CuGa2AsS2 in I-4m2 by HSE06 hybrid DFT => cell volume per atom 20.3 A^3/atom
Cs2ZrBi2 in Ibam by r2SCAN meta-GGA => cell volume per atom 50.2 A^3/atom
NdCrOSe2 in #12, (301) surface plane by r2SCAN meta-GGA => surface energy σ 0.92 J m-2
monoclinic double perovskite Pb2CoTeO6 in #14, start: r²SCAN by spin-polarised G0W0@r2SCAN => energy of the lowest unoccupied d state above the CBM (G0W0 from r2SCAN) 0.00 eV
MnFeNS in #33 by r2SCAN meta-GGA => B0 95 GPa
Al2SnO5 in #55, temperature: 300, grain: 20 by r2SCAN meta-GGA => lattice contribution to the c-axis thermal conductivity at room temperature from Boltzmann transport theory at the r2SCAN level 32.92 W m⁻¹ K⁻¹
TiNb2C3 in #71, (001) surface plane by r2SCAN meta-GGA => surface energy σ 1.66 J m-2
BaB6O10 in P21 by r2SCAN meta-GGA => D_calc 4.19 g/cc, energy relative to the most stable decomposition products 21 meV/atom, E_coh per atom 6.69 eV per atom
WRe in #129, (212) surface plane by GGA-PBEsol => surface energy σ 3.48 J m-2
MgGe4S2 in #166, wavelength: 850, thickness: 1500, diameter: 30, bias: 3, gap: HSE06, bands: hse06 by HSE06, with r2SCAN's spin-orbit correction => calculated energy gap of the photodiode's absorbing layer 1.13 eV
Li3MgBiSe in #160, (11-20) surface plane by r2SCAN+rVV10 => surface energy σ 0.51 J m-2
SrLaZrTaO4N2 in #4 by r2SCAN meta-GGA => D_calc 7.21 g/cc, energy relative to the most stable decomposition products 40 meV/atom, E_coh per atom 6.91 eV per atom
Tc5Si3 in #123, (110) surface plane by r2SCAN meta-GGA => workfunction 4.54 eV
AuTiS2 in P63/mmc by r2SCAN meta-GGA => net magnetic moment μ 0.00 μB/atom
LiGaTi2O6 in #8 by r2SCAN meta-GGA (remark: without LO-TO splitting) => maximum zone-center phonon frequency (no LO-TO splitting) 815 cm-1
BaLa2Nb2WO12 in C2/c by r2SCAN meta-GGA => formation enthalpy -3.20 eV per atom